Computed values

TaN [P-6m2, #187], WC-type phase, hydrostatically compressed to 8 GPa, then sheared along [1-100] on (0001), other stresses kept at their preload values, stress and strain measured from the preloaded state / r²SCAN / strain enthalpy (at 1.4% shear strain) 1.7 meV/atom / strain enthalpy (at 3.5% shear strain) 10.8 meV/atom / strain enthalpy (at 7% shear strain) 42.8 meV/atom / strain enthalpy (at 10.5% shear strain) 93.7 meV/atom / strain enthalpy (at 14% shear strain) 158.8 meV/atom / strain enthalpy (at 16.4% shear strain) 206.6 meV/atom
zinc-blende Ge₀.₅Si₀.₅, Y_Si center, chemically ordered cell, net defect charge +1, Y relaxes away from the substitutional site, carrier scattering of phonons omitted / r2SCAN + T-matrix and Boltzmann transport (remark: this method missed its lab check on dopants that give free carriers; rough, as it's largely extrapolated to long waves; rough, as its electronic state depends on the k-points; the real, disordered material conducts heat much less well; sensitive to a small gap between the defect's levels) / lattice thermal conductivity at 300 K (1e21 defects/cm³) 9.96 W/(m K)